Computed values

PrAl2Si2 [P-3m1] / DFT (r2SCAN) / density 3.91 g/cm³ / energy above competing phases 7 meV/atom / states at Fermi level 0.34 per eV per atom
Sr-Eu-Zn compound SrEu$_{2}$Zn [No. 123] / r²SCAN+rVV10 / density 5.25 g/cm³ / energy above competing phases 33 meV/atom / cohesive energy 2.23 eV/atom / states at Fermi level 0.76 per eV per atom
potassium palladium sulfide K$_{2}$PdS$_{2}$ [No. 71] / DFT (r2SCAN) / density 3.42 g/cm³ / energy above competing phases -71 meV/atom / cohesive energy 3.42 eV/atom
Ti$_{3}$SnC$_{2}$ MAX phase / DFT (r2SCAN) / density 5.97 g/cm³ / energy above competing phases -16 meV/atom / cohesive energy 6.30 eV/atom / states at Fermi level 0.33 per eV per atom; vs measured: density 5.95 g/cm³ (theoretical density from lattice parameters)
potassium silver magnesium fluoride K$_{24}$Ag$_{7}$MgF$_{48}$ [No. 2] / DFT (r2SCAN) / density 3.33 g/cm³ / energy above competing phases 1 meV/atom / cohesive energy 3.49 eV/atom / states at Fermi level 0.25 per eV per atom
titanium tungsten sulfide Ti$_{15}$WS$_{32}$ [No. 166] / DFT (r2SCAN) / density 3.40 g/cm³ / energy above competing phases 40 meV/atom / cohesive energy 5.02 eV/atom / states at Fermi level 0.18 per eV per atom
bismuth niobium oxide BiNbO$_{4}$ [No. 52] / DFT (r2SCAN) / density 7.24 g/cm³ / energy above competing phases -38 meV/atom / cohesive energy 5.65 eV/atom; vs measured: BiNbO4 (phase not stated): density 7.297 g/cm³ (from XRD lattice parameters)
Ag8Hg3FeGe4O16 [Imm2] / DFT (r2SCAN) / density 7.23 g/cm³ / energy above competing phases 90 meV/atom / cohesive energy 3.67 eV/atom / states at Fermi level 0.15 per eV per atom
zirconium nickel phosphide Zr$_{4}$NiP [No. 124] / DFT (PBEsol) / density 7.02 g/cm³ / energy above competing phases 72 meV/atom / states at Fermi level 0.93 per eV per atom
potassium bismuth chloride K$_{3}$BiCl$_{6}$ [No. 84] / r²SCAN+rVV10 / density 3.09 g/cm³ / energy above competing phases 24 meV/atom / cohesive energy 3.22 eV/atom
alpha-PbO [P4/nmm] / optB86b-vdW / density 9.11 g/cm³ / energy above competing phases -191 meV/atom; vs measured: density 9.35 g/cm³ (litharge (tetragonal))
potassium praseodymium oxide KPrO$_{2}$ [No. 166] / DFT (r2SCAN) / density 4.84 g/cm³ / energy above competing phases -118 meV/atom